Computed values

At the r²SCAN+U level, the MnCrGeO<sub>6</sub> (110) surface in P4<sub>2</sub>nm (terminated by 3 O, with Mn<sub>2</sub>Cr<sub>2</sub>Ge<sub>2</sub>O<sub>6</sub> beneath, from the bulk band edges) shows an ionization potential of 7.29 eV.
According to r²SCAN+U+rVV10, the (011) surface of MnMo2F12 in P-1 (ending in F over F and F, from the bulk band edges) has an ionization potential of 8.16 eV.
According to r²SCAN, the (111) surface of ZnSc2Se4 in Fd-3m (ending in half a plane of Sc over Zn, from the bulk band edges) has an ionization potential of 4.66 eV.
According to HSE06, the NdZnAsO (101) surface in P4/nmm (As-terminated, with ZnO beneath, from the bulk band edges) (remark: 4f levels left out) has an ionization potential of 4.98 eV.
At the HSE06 level, the (110) surface plane of ZnScRhO<sub>4</sub> (zinc scandium rhodium oxide) in Imma (terminated by half a layer of Zn, with 2 O beneath, from the bulk band edges) shows an ionization potential of 5.35 eV.
According to r²SCAN+rVV10, the (331) surface plane of BaSrAuAs (barium strontium gold arsenide) in F-43m (terminated by half a layer of Au, with Sr beneath, from the bulk band edges) has an ionization potential of 3.35 eV.
According to r²SCAN+rVV10, the Cs<sub>2</sub>Nb<sub>3</sub>O<sub>5</sub>Cl<sub>7</sub> (100) surface in C2/c (Cs-terminated, with 3 Cl beneath, from the bulk band edges) has an ionization potential of 6.77 eV.
At the HSE06 level, the ordered BaTe<sub>0.5</sub>Se<sub>0.5</sub> (21-34) surface in R-3m (Ba<sub>2</sub>TeSe-terminated, with Ba<sub>2</sub>TeSe beneath, from the bulk band edges) shows an ionization potential of 4.72 eV.
At the HSE06 level, the (101) surface of La4N2S3 in Pnnm (ending in S (out of LaS) over La (out of LaS) and La, from the bulk band edges) shows an ionization potential of 5.53 eV.
At the HSE06 level, the (001) surface plane of Ga<sub>4</sub>TiO<sub>8</sub> (gallium titanium oxide) in C2/m (O-terminated, with Ga beneath, from the bulk band edges) shows an ionization potential of 9.38 eV.
At the r²SCAN+rVV10 level, the (001) surface plane of MgCd<sub>2</sub>ZnSe<sub>4</sub> (magnesium cadmium zinc selenide) in I-4 (terminated by Mg (out of MgCd), with 2 Se beneath, from the bulk band edges) shows an ionization potential of 7.27 eV.
According to r²SCAN+rVV10, the (10-12) surface plane of SrMn<sub>2</sub>Sb<sub>2</sub> (strontium manganese antimonide) in P-3m1 (Sb-terminated, with Mn beneath, from the bulk band edges) has an ionization potential of 4.05 eV.
According to r²SCAN+rVV10, the anti-K2NiF4-type Sr<sub>4</sub>P<sub>2</sub>O (101) surface (Sr-terminated, with P beneath, from the bulk band edges) has an ionization potential of 2.64 eV.
According to r²SCAN, the (130) surface of BaSr2ZnO4 in Cmcm (ending in half a plane of Zn over Ba, from the bulk band edges) has an ionization potential of 3.82 eV.
According to HSE06, the chromium oxybromide (001) surface in Pmmn (Br-terminated, with Cr beneath, from the bulk band edges) has an ionization potential of 6.94 eV.
At the r²SCAN+U+rVV10 level, the (10-11) surface plane of Cs<sub>3</sub>W<sub>2</sub>Cl<sub>9</sub> (cesium tungsten chloride) in P6<sub>3</sub>/mmc (Cl-terminated, with Cs beneath, from the bulk band edges) shows an ionization potential of 5.70 eV.
At the HSE06 level, the Cs<sub>2</sub>PSe<sub>5</sub> (100) surface in P-1 (Se-terminated, with Cs beneath, from the bulk band edges) shows an ionization potential of 5.29 eV.
At the r²SCAN+rVV10 level, the wurtzite indium arsenide (21-30) surface in P6<sub>3</sub>mc (InAs-terminated, with InAs beneath, from the bulk band edges) shows an ionization potential of 5.03 eV. In experiments on InAs (F-43m), the ionisation energy is 5.31 eV (photothreshold).
At the HSE06 level, the (001) surface plane of Ba<sub>2</sub>InIrO<sub>6</sub> (barium indium iridium oxide) in C2/m (terminated by half a layer of In, with O beneath, from the bulk band edges) shows an ionization potential of 5.36 eV.
At the r²SCAN level, the (10-11) surface of LaGaTeO6 in P-31c (ending in half a plane of La over O, from the bulk band edges) shows an ionization potential of 6.70 eV.
According to HSE06, the ordered Mg<sub>0.25</sub>Zn<sub>0.75</sub>F<sub>2</sub> (100) surface in Cm (F-terminated, with Zn and F beneath, from the bulk band edges) has an ionization potential of 9.68 eV.
According to r²SCAN, the (001) surface of Sr2Cu(BO3)2 in P21/c (ending in half a plane of Cu over O, from the bulk band edges) has an ionization potential of 5.04 eV.
At the r²SCAN+rVV10 level, the (010) surface plane of Ba<sub>4</sub>Fe<sub>3</sub>Se<sub>10</sub> (barium iron selenide) in P2<sub>1</sub>/c (Se-terminated, with half a layer of Fe, Se, Se, Ba, Ba and Fe beneath, from the bulk band edges) shows an ionization potential of 4.83 eV.
According to r²SCAN+U, the (100) surface of ScMoF6 in Fm-3m (ending in half a plane of F over ScMoF4 and 2 F, from the bulk band edges) has an ionization potential of 8.14 eV.
According to r²SCAN, the SrSnTeO<sub>6</sub> (2-1-12) surface in P312 (O-terminated, with O and SrSnTeO<sub>2</sub> beneath, from the bulk band edges) has an ionization potential of 7.13 eV.
According to HSE06, the (0001) surface of Bi4GeTe7 in P-3m1 (ending in Te over Bi, Te and Bi, from the bulk band edges) has an ionization potential of 5.22 eV.
According to HSE06, the L-antimony(III) oxyfluoride (001) surface (Sb-terminated, with O beneath, from the bulk band edges) has an ionization potential of 5.55 eV.
According to r²SCAN, the (010) surface plane of Ba<sub>2</sub>TaN<sub>3</sub> (barium tantalum nitride) in C2/c (terminated by 2 Ba, with 2 N, 2 Ba and 2 N beneath, from the bulk band edges) has an ionization potential of 2.32 eV.
According to r²SCAN, the (100) surface plane of NiSi<sub>64</sub> (nickel silicide) in P-43m (terminated by 8 Si, with 8 Si, 8 Si, 8 Si, 8 Si, 8 Si and NiSi<sub>8</sub> beneath, from the bulk band edges) has an ionization potential of 5.48 eV.
At the HSE06 level, the (010) surface plane of GaAlO<sub>3</sub> (gallium aluminum oxide) in Pna2<sub>1</sub> (terminated by half a layer of O, with half a layer of O, Al, Ga<sub>2</sub>AlO<sub>3</sub>, O, O, Ga<sub>2</sub>AlO<sub>3</sub>, Al and 2 O beneath, from the bulk band edges) shows an ionization potential of 8.93 eV.
According to r²SCAN, the AgSbSO<sub>2</sub>F<sub>6</sub> (10-1) surface in P2<sub>1</sub>/c (terminated by 4 F, with F beneath, from the bulk band edges) has an ionization potential of 7.55 eV.
According to HSE06, the (100) surface plane of YAlS<sub>3</sub> (yttrium aluminum sulfide) in Pnma (terminated by 2 S, with Y beneath, from the bulk band edges) has an ionization potential of 6.70 eV.